Ra3Pt2 (R-3m) by linear response in PBEsol -> EPC constant λ 0.17
ThRh3 (Pm-3m) by linear response in PBEsol -> EPC constant λ 0.31
Y2ZrH8 (R-3m, No. 166) by linear response in r2SCAN -> EPC constant λ 0.39
Zr2MoTc (Fm-3m, No. 225) by linear response in r2SCAN -> EPC constant λ 0.84
Ti2Rh (I4/mmm, No. 139) by linear response in PBEsol -> EPC constant λ 0.16
Th2Tc3Ga (Cmcm, No. 63) by linear response in PBEsol -> EPC constant λ 0.89
ScBe2P2 (P-3m1) by linear response in r2SCAN -> EPC constant λ 0.32
Ac2Cu2I (P-6m2, No. 187) by linear response in PBEsol -> EPC constant λ 0.40
A15 Ti3Au by linear response in PBEsol -> EPC constant λ 0.38
Rh3InSnSe2 (R-3m, No. 166) by linear response in PBEsol -> EPC constant λ 0.27
TiNb10Cu (P4mm, No. 99) by linear response in r2SCAN -> EPC constant λ 1.46
Zr3Ge (Pm-3n, No. 223) by linear response in PBEsol -> EPC constant λ 1.09
C49 HfSi2 (Cmcm) by linear response in PBEsol -> EPC constant λ 0.22
PbSnTa2S4 (P-3m1, No. 164) by linear response in PBEsol -> EPC constant λ 0.35
ScPd2Be3 (P6/mmm, No. 191) by linear response in PBEsol -> EPC constant λ 0.82
LaRu2Ga2B (P4/mmm, No. 123) by linear response in PBEsol -> EPC constant λ 0.15